First-principles data

## six-coordinate site of α-AlF3(01-12), ligand transfer F* + B(CH3)3 → CH3* + BF(CH3)2, which hands CH3 to a top Al atom (originally bonded to 6 F), 1.92 nm² cell
RPBE//r²SCAN+rVV10 results
remark: not checked against measurements
relative energy of the most stable bound configuration found, referenced to the separated reactants: 0.25 eV
energy of the separated products relative to the most strongly bound state found: 0.24 eV